MoWTaSi$_{6}$ (Fmm2, No. 42)
functional: DFT (LDA)
volume: 13.5 Å³ per atom

Mo$_{2}$Ge (P$\bar{3}$1m, No. 162)
functional: DFT (LDA)
remark: doubtful: it relaxed to a cell whose proportions differ from the given one's by over 8%
formation energy: 0.39 eV per atom